Ga3Ti2Zr3 [No. 193] / DFT (r2SCAN) / plasma energy 2.10 eV / root-mean-square Fermi velocity 2.27 ×10⁵ m/s / product of electrical resistivity ρ and carrier mean free path λ 27.0 ×10⁻¹⁶ Ω m² / min. plasma freq. 1.80 eV / ħω_p (max) 2.60 eV / figure of merit ρλ along the optimal transport axis 19.0 ×10⁻¹⁶ Ω m²